Simulation summary

Calculations on the reaction Mo(NMe2)3* + H2 → MoH(NMe2)2* + HNMe2 on amorphous WO3 with 4.1 OH per nm² (a model of tungsten's native oxide), carrying the product of O-H* + Mo(NMe2)4 → O-Mo(NMe2)3* + HNMe2 (1.46 nm² cell, gas at 10 Pa) with transition-state theory on optB88-vdW//r2SCAN+rVV10 (remark: not checked against measurements; one patch of a glass that a learned potential made; the precursor's own reaction is doubtful) yield a log10 of the net rate per site in s⁻¹, ignoring competing reactions (150 °C) of -9.1, a log10 of the net rate per site in s⁻¹, ignoring competing reactions (250 °C) of -6.9, a log10 of the net rate per site in s⁻¹, ignoring competing reactions (350 °C) of -5.4 and a log10 of the net rate per site in s⁻¹, ignoring competing reactions (450 °C) of -4.3.

Calculations on the reaction RuCpEt(CO)2 → Ru(C5H5)(CO)2* + Et* (RuCpEt(CO)2 = dicarbonyl(cyclopentadienyl)(ethyl)ruthenium) at a full inhibitor layer of acetylacetone (enol) (bound by Hacac → C5H7O2* + ½ H2; 3.4 per nm²) on TiN (100), bare (1.78 nm² cell) with optB88-vdW//r2SCAN+rVV10 (remark: not checked against measurements; from a constrained structure, not a true saddle) yield a transition-state energy (relative to the separated reactants) of 4.42 eV and a shift of the transition-state energy by the inhibitor (inhibited less uninhibited surface, each at its best site) of 4.71 eV.

Calculations on the reaction Co(iPr-amd)2 → C16H33CoN4* + H* (by C-H scission; Co(iPr-amd)2 = bis(N,N'-diisopropylacetamidinato)cobalt) on pristine Ru(0001) (1.57 nm² cell) with r2SCAN+rVV10 (remark: this method missed its lab check on barriers; the adsorbed molecule has a nearly broken bond) yield an activation barrier (from the adsorbed state) of 0.46 eV.

With HSE06-D3(BJ)//r2SCAN+rVV10, we obtain for the reaction [C6H6N]H* + Ru(EtCp)2 → [C6H6N]Ru(EtCp)* + EtCpH (Ru(EtCp)2 = bis(ethylcyclopentadienyl)ruthenium) at a full inhibitor layer of aniline (bound by aniline → aniline*; 3.3 per nm²) on amorphous HfO2 surface with 6.7 F atoms per nm² (1.19 nm² cell) (remark: not checked against measurements; one patch of a glass that a learned potential made; the slab has a lower form) a reaction energy (from the separated reactants to the separated products) of 2.91 eV.

With rev-vdW-DF2//r2SCAN+rVV10, we obtain for the reaction [C7H5O2]* + MoCl5 → Cl* + [C7H5O2]MoCl4* at a full inhibitor layer of benzoic acid (bound by PhCOOH + OH* → C7H5O2* + H2O; 4.5 per nm²), less one molecule per cell, on amorphous Al2O3 with 7.2 OH per 100 Å² of surface (1.11 nm² cell) (remark: not checked against measurements; from a constrained structure, not a true saddle; one patch of a glass that a learned potential made; the slab has a lower form) a transition-state energy (relative to the separated reactants) of 1.49 eV and an activation barrier (from the adsorbed state) of 2.18 eV.

Calculations on MoO2Cl2 adsorbed on a full inhibitor layer of pyridine (bound by pyridine → C5H4N* + H*; 2.0 per nm²) on OH-terminated a-MoO3 (4.1 OH/nm²) as a model for molybdenum native oxide (1.46 nm² cell) with r2SCAN+rVV10 (remark: a structure isn't fully relaxed; its electronic state is in doubt; one patch of a glass that a learned potential made) yield a shortest distance from the molecule's O to the surface's H of 1.61 Å, a shortest distance from the molecule's Mo to the surface's O of 1.83 Å, a height of the precursor's Mo above the undisturbed layer's top heavy atom of -1.8 Å and a net Bader charge of the adsorbed molecule of -0.47 e.

Calculations on tetrakis(dimethylamido)molybdenum adsorbed on a full inhibitor layer of aniline (bound by aniline → C6H6N* + ½ H2; 2.7 per nm²) on pristine W(110) (1.48 nm² cell) with transition-state theory on optB88-vdW//r2SCAN+rVV10 (remark: not checked against measurements; with estimated vibrations) yield a Arrhenius activation energy of molecular desorption (250 °C) of 0.88 eV, a log10 of the rate constant of molecular desorption in s⁻¹ (150 °C) of 8.1, a log10 of the rate constant of molecular desorption in s⁻¹ (250 °C) of 10.2 and a log10 of the rate constant of molecular desorption in s⁻¹ (350 °C) of 11.5.

Calculations on the reaction Mo(cht)(CO)3 → C10H7MoO3* + H* (by C-H scission; Mo(cht)(CO)3 = tricarbonyl(cycloheptatriene)molybdenum) on bare Co(0001) (0.84 nm² cell) with r2SCAN+rVV10 (remark: not checked against measurements; other bonds change too) yield a reaction energy (from the separated reactants to the adsorbed products) of -2.38 eV.

Calculations on the reaction WF5* + H2 → WHF4* + HF on amorphous Si3N4 with 4.3 NH2 and 4.3 NH per nm², carrying the product of N-H* + WF6 → N-WF5* + HF (1.16 nm² cell) with HSE06-D3(BJ)//r2SCAN+rVV10 with a ωB97M-V cluster correction (remark: not checked against measurements; its edge-sharing tetrahedra may be unusually reactive; one patch of a glass that a learned potential made; the precursor's own reaction is doubtful; the slab has a lower form) yield a transition-state energy (relative to the separated reactants) of 0.99 eV, a reaction energy (from the separated reactants to the adsorbed products) of 0.68 eV and a desorption energy of the gaseous product of 0.62 eV.

Calculations on the reaction N-H* + MoO2Cl2 → N-MoO2Cl* + HCl on Si(100)-(2×1) surface with one NH2 and one H per dimer and all NH2 groups aligned on one side of the row (1.18 nm² cell, gas at 10 Pa) with transition-state theory on r2SCAN+rVV10 (remark: this method missed its lab check on sticking probabilities) yield a Arrhenius activation energy of the reaction from the adsorbed state (250 °C) of 0.44 eV, a log10 of the prefactor of the reaction from the adsorbed state in s⁻¹ (250 °C) of 12.8, a log10 of the rate constant of the reaction from the adsorbed state in s⁻¹ (250 °C) of 8.6 and a log10 of the reaction probability per collision (250 °C) of -1.3.

With transition-state theory on rev-vdW-DF2//r2SCAN+rVV10, we obtain for bis(N,N'-diisopropylacetamidinato)cobalt adsorbed on a full inhibitor layer of (dimethylamino)trimethylsilane (bound by SiMe3(NMe2) + H* → SiC3H9* + C2H7N; 2.8 per nm²), less one molecule per cell, on amorphous SiO2 with 4.1 OH per 100 Å² of surface (1.45 nm² cell) (remark: not checked against measurements; one patch of a glass that a learned potential made; the slab has a lower form; with estimated vibrations) a log10 of the rate constant of molecular desorption in s⁻¹ (150 °C) of 12.3.

With r2SCAN+rVV10, we obtain for the reaction O-H* + Zr(NMe2)4 → O-Zr(NMe2)3* + HNMe2 (Zr(NMe2)4 = tetrakis(dimethylamido)zirconium) at a full inhibitor layer of butanethiol (bound by BuSH + OH* → C4H9S* + H2O; 3.0 per nm²) on hydroxylated monoclinic ZrO2(-111), with 4.5 bridging OH per nm² (1.33 nm² cell) (remark: an unconfirmed saddle; other bonds change too) a reacting H-N distance at the transition state of 1.33 Å, a reacting Zr-O distance at the transition state of 2.96 Å, a reacting O-H distance at the transition state of 1.14 Å and a reacting Zr-N distance at the transition state of 2.16 Å.

Calculations on the reaction O-[C6H11]* + Ru(EtCp)2 → O-Ru(EtCp)* + [C6H11]EtCp (Ru(EtCp)2 = bis(ethylcyclopentadienyl)ruthenium) at a full inhibitor layer of 3-hexyne (bound by hexyne + H* → C6H11*; 2.8 per nm²) on wurtzite CoO(0001) with 5.7 bridging OH per nm² (a model of cobalt's native oxide) (1.40 nm² cell) with r2SCAN+rVV10 (remark: not checked against measurements; from a constrained structure, not a true saddle) yield a transition-state energy (relative to the separated reactants) of 5.65 eV and an activation barrier (from the adsorbed state) of 6.31 eV.

Calculations on the reaction Hf(NEtMe)4 → Hf(NEtMe)3* + NEtMe* (Hf(NEtMe)4 = tetrakis(ethylmethylamido)hafnium) on (2×1) oxygen-covered Mo(110) surface (½ ML in threefold sites) (1.12 nm² cell) with RPBE//r2SCAN+rVV10 (remark: r2SCAN+rVV10 missed its lab check on barriers; a lower path may exist; crowded by its periodic images) yield an activation barrier (from the adsorbed state) of 0.30 eV and a transition-state energy (relative to the separated reactants) of 1.83 eV.

With transition-state theory on rev-vdW-DF2//r2SCAN+rVV10 (no better than guessing on published processes), we obtain for the initial uptake of MoO2Cl2 with no inhibitor on TiN(111), with a full layer of F in the places of the next N versus amorphous HfO2 with 6.7 OH per nm² (precursor at 10 Pa) (remark: this method missed its lab check on sticking probabilities; first steps on ideal surfaces, not a film's selectivity; one patch of a glass that a learned potential made; the limits are for a further step that takes 1 s or no time; this approach missed its lab check on selectivity; uptake on F-covered TiN is rough) a lower limit of log10 of the uptake rate on F-covered TiN over that on HfO2 (250 °C) of -8.6, a lower limit of log10 of the uptake rate on F-covered TiN over that on HfO2 (400 °C) of -10.4, a lower limit of log10 of the uptake rate on F-covered TiN over that on HfO2 (550 °C) of -11.2, a upper limit of log10 of the uptake rate on F-covered TiN over that on HfO2 (250 °C) of -5.1, a upper limit of log10 of the uptake rate on F-covered TiN over that on HfO2 (400 °C) of -4.9 and a upper limit of log10 of the uptake rate on F-covered TiN over that on HfO2 (550 °C) of -4.4.

With r2SCAN+rVV10, we obtain for tetrakis(dimethylamido)hafnium adsorbed on Si0.5Ge0.5(100) with OH on each dimer's Si and H on its Ge, on alternate sides of the row (1.22 nm² cell) (remark: not checked against measurements; one random arrangement of the alloy) a molecular adsorption energy (negative if bound) of -1.14 eV.